{"compound": "reaction Ru(EtCp)(dmpd)* + O* → Ru(dmpd)* + cyclo[C(CH2CH3)(O)CHCHCHCH]* on Ru(10-15) precovered with 5.9 O per nm²", "system": "1.69 nm² cell, dmpd: 2,4-dimethylpentadienyl", "method": "harmonic transition-state theory on r2SCAN+rVV10//rev-vdW-DF2", "remark": "the same calculation in rev-vdW-DF2 missed its lab check on clean surfaces' barriers; the layer rearranges into a higher form than its reference, and a lower one may exist; the barrier may be far too high, as the path may not begin at the reactant's lowest pose; the search may have missed a lower arrangement of the layer; the barrier may be too low, as DFT didn't follow the whole path; DFT didn't follow the whole path; the saddle is mainly another motion than the bond's breaking; may be too fast, as any rise to the separated fragments isn't counted", "log10 of the forward rate constant in s⁻¹ (200 °C, per site at unit coverages)": -25.6, "log10 of the forward rate constant in s⁻¹ (300 °C, per site at unit coverages)": -18.9, "log10 of the forward rate constant in s⁻¹ (400 °C, per site at unit coverages)": -14.3}
{"compound": "the reaction N2H4* → 2 NH2* on Mo(110) precovered with 1.1 PhMe per nm²", "system": "1.75 nm² cell", "method": "harmonic transition-state theory on RPBE//rev-vdW-DF2", "log10 of the forward rate constant in s⁻¹ (200 °C)": 10.9, "log10 of the forward rate constant in s⁻¹ (300 °C)": 11.4, "log10 of the forward rate constant in s⁻¹ (400 °C)": 11.7, "log10 of the backward rate constant in s⁻¹ (300 °C, per site at unit coverages)": -12.5}
{"compound": "the reaction Hf(cyclo[CCHCHCHCH])(CH3)2(Cp)* → Hf(CH3)2(Cp)* + cyclo[CCHCHCHCH]* on Si-terminated HfSi(210) (axes b < c < a)", "method": "harmonic transition-state theory on rev-vdW-DF2", "remark": "this method missed its lab check on barriers; an adsorbate's ring lies on the surface, and has nearly left its metal", "log10 of the forward rate constant in s⁻¹ (200 °C)": 3.2, "log10 of the forward rate constant in s⁻¹ (300 °C)": 5.0, "log10 of the forward rate constant in s⁻¹ (400 °C)": 6.3}
{"compound": "elementary step NH2* → NH* + H* on the Al/Cu-terminated η2-CuAl(001) surface, with cell axes ordered b < c < a", "method": "harmonic transition-state theory on RPBE//rev-vdW-DF2", "log10 of the forward rate constant in s⁻¹ (200 °C)": -1.7, "log10 of the forward rate constant in s⁻¹ (300 °C)": 1.0, "log10 of the forward rate constant in s⁻¹ (400 °C)": 2.8, "log10 of the backward rate constant in s⁻¹ (300 °C, per site at unit coverages)": 5.8}
{"compound": "the reaction AlCpI* → AlI* + (Cp)* on Al/Cu-terminated θ-CuAl2(101)", "method": "harmonic transition-state theory on RPBE//rev-vdW-DF2", "log10 of the forward rate constant in s⁻¹ (200 °C)": 11.2, "log10 of the forward rate constant in s⁻¹ (300 °C)": 11.4, "log10 of the forward rate constant in s⁻¹ (400 °C)": 11.6, "log10 of the backward rate constant in s⁻¹ (300 °C, per site at unit coverages)": 10.2}
{"compound": "the reaction CH3CH2C(O)CHCCCH* → CH2CH2C(O)CHCCCH* + H* on Ir(100)", "method": "harmonic transition-state theory on rev-vdW-DF2", "remark": "this method missed its lab check on barriers", "log10 of the forward rate constant in s⁻¹ (200 °C)": 9.1, "log10 of the forward rate constant in s⁻¹ (300 °C)": 9.6, "log10 of the forward rate constant in s⁻¹ (400 °C)": 10.1, "log10 of the backward rate constant in s⁻¹ (300 °C, per site at unit coverages)": 5.8}
{"compound": "the reaction Ni(CH2CHCH2)(Cp)* → Ni(cyclo[CCHCHCHCH])(CH2CHCH2)* + H* on Al/Ni-terminated NiAl(110) precovered with 22.4 Ni per nm²", "system": "0.94 nm² cell", "method": "harmonic transition-state theory on optB88-vdW//rev-vdW-DF2", "remark": "the same calculation in rev-vdW-DF2 missed its lab check on clean surfaces' barriers; the surface itself rearranges; the program warned about an electronic state; an adsorbate's ring lies on the surface, and has nearly left its metal; an adsorbed state may be short-lived; the barrier may be too high, as the path starts above the reactants' lowest state; only an estimate, as no saddle converged; may be too fast, as any rise to the separated fragments isn't counted", "log10 of the forward rate constant in s⁻¹ (200 °C)": 2.0, "log10 of the forward rate constant in s⁻¹ (300 °C)": 3.9, "log10 of the forward rate constant in s⁻¹ (400 °C)": 5.3}
{"compound": "reaction Rh(MeCp)(chd)* → Rh(chd)* + (MeCp)* on Rh(111) precovered with 10.2 H per nm²", "system": "1.57 nm² cell, chd: 1,3-cyclohexadiene", "method": "harmonic transition-state theory on r2SCAN+rVV10//rev-vdW-DF2", "remark": "the same calculation in rev-vdW-DF2 missed its lab check on clean surfaces' barriers; the path may rise further; only an estimate, as no saddle converged; the slab's lower magnetic state isn't used; may be too fast, as any rise to the separated fragments isn't counted", "log10 of the forward rate constant in s⁻¹ (200 °C)": 6.8, "log10 of the forward rate constant in s⁻¹ (300 °C)": 7.7, "log10 of the forward rate constant in s⁻¹ (400 °C)": 8.2}
{"compound": "Cl elimination from SiCl2N(C(CH3)(NCH(CH3)2))(CH(CH3)2)* on Ni/Si-terminated NiSi(010), lattice axes ordered b < a < c, yielding SiClN(C(CH3)(NCH(CH3)2))(CH(CH3)2)* + Cl*", "method": "harmonic transition-state theory on RPBE//rev-vdW-DF2", "remark": "may include a sideways shift of the top layer, which this method favours", "log10 of the forward rate constant in s⁻¹ (200 °C)": 10.5, "log10 of the forward rate constant in s⁻¹ (300 °C)": 10.9, "log10 of the forward rate constant in s⁻¹ (400 °C)": 11.1, "log10 of the backward rate constant in s⁻¹ (300 °C, per site at unit coverages)": 4.4}
{"compound": "the reaction Mo((CH3)3CN)2(N(CH3)2)2* → Mo(CH3C(CH2)(CH3)N)((CH3)3CN)(N(CH3)2)2* + H* on Si-terminated tetragonal MoSi2(112) precovered with 4.8 Cl per nm²", "system": "1.65 nm² cell", "method": "harmonic transition-state theory on RPBE//rev-vdW-DF2", "remark": "the surface itself rearranges; the layer rearranges into a higher form than its reference, and a lower one may exist; may be too fast, as any rise to the separated fragments isn't counted; the reactant is unbound in this method, so this means little", "log10 of the forward rate constant in s⁻¹ (200 °C)": -11.8, "log10 of the forward rate constant in s⁻¹ (300 °C)": -7.4, "log10 of the forward rate constant in s⁻¹ (400 °C)": -4.4}
{"compound": "surface reaction cyclo[CH2CH2CH2CHCH]* -> cyclo[CH2CH2CHCHCH]* + H* on the (131) face of C54 TiSi2, Si/Ti-terminated, in the a < b < c setting", "method": "harmonic transition-state theory on optB88-vdW//rev-vdW-DF2", "remark": "the same calculation in rev-vdW-DF2 missed its lab check on barriers", "log10 of the forward rate constant in s⁻¹ (200 °C)": 8.4, "log10 of the forward rate constant in s⁻¹ (300 °C)": 9.3, "log10 of the forward rate constant in s⁻¹ (400 °C)": 9.9, "log10 of the backward rate constant in s⁻¹ (300 °C, per site at unit coverages)": 10.4, "log10 of the reaction probability per collision from the gas (300 °C)": 0.0}